Simulation summary

With PBEsol+DMFT, we obtain for vysotskite (PdS) [P42/m] a maximum long-time d-shell magnetic moment in the paramagnetic phase of 0.021 Bohr magnetons and a highest instantaneous on-site magnetic moment of the d electrons of 0.833 Bohr magnetons. Calculations on BaW<sub>4</sub>O<sub>12</sub> [Im-3m] with HSE03 (remark: doubtful: the k-mesh, or the interpolation on it, may be too coarse) yield an average DOS within approximately ±0.4 eV of the Fermi level of 0.148 states/eV per atom. With PET-OMAD-S (machine-learned potential), we obtain for a neutral Zn monovacancy (next to 4 Nb and 8 Zn) in ZrNbZn<sub>6</sub> [P4/mmm] (32-atom supercell, referenced to the pure elements) a formation energy of 2.2 eV. Calculations on a Li-for-Ag substitution in CaMgAgGa [F-43m] (on 1 of 8 sublattice sites) with r2SCAN+SOC yield an average DOS within approximately ±0.4 eV of the Fermi level of 0.421 states/eV per atom. Calculations on Zn substituting for In in MgRh3In2 [P-3m1] (1 in 12) with r2SCAN+rVV10+SOC yield a substitution energy E<sub>sub</sub> of 0.5 eV. Calculations on a (10-10)-oriented LuIrAl surface [P-62m] (slab thickness = 6.0 Å) with GGA-PBEsol yield a surface energy per unit area of 1.8 J/m^2. Calculations on ordered Ba<sub>1.5</sub>Ca<sub>0.5</sub>ZnNSb [Pm] with HSE yield a formation energy from the elements of -0.8 eV/atom. With HSE, we obtain for a (010)-oriented ordered GaP<sub>0.2</sub>As<sub>0.6</sub>Sb<sub>0.2</sub> surface [Cm] (slab thickness = 6.0 Å) an E<sub>vac</sub> − E<sub>CBM</sub> of 4.6 eV. With HSE, we obtain for a neutral Te antisite on the Au site in AuSn<sub>3</sub>Te<sub>4</sub> [R3m] (32-atom supercell, referenced to the pure elements) (remark: doubtful: it includes the strain energy of another functional's geometry) a formation energy of 0.4 eV. Calculations on a (100)-oriented SrScPt<sub>2</sub>Zn surface [I-4m2] (slab thickness = 4.2 Å) with r2SCAN+SOC (remark: doubtful: it includes the strain energy of another functional's geometry) yield a surface energy per unit area of 1.1 J/m^2. With HSE, we obtain for a (11-20)-oriented NiAuAgIn<sub>2</sub> surface [P3m1] (slab thickness = 4.4 Å) (remark: doubtful) an average DOS within approximately ±0.2 eV of the Fermi level of 0.396 states/eV per atom. As measured, undoped SiO2 (hexagonal, P3121) has a band gap of 8.9 eV (direct). With HSE, we obtain for a Bi-for-Si substitution in SiO<sub>2</sub> [I-42d] (on 1 of 16 sublattice sites) a computed largest E<sub>g</sub> near the Fermi energy of 4.068 eV, a computed energy of the lowest unoccupied state relative to the highest occupied state of 1.681 eV, a net μ<sub>spin</sub> per cell of 1 Bohr magnetons and a maximum local spin moment of 0.171 Bohr magnetons.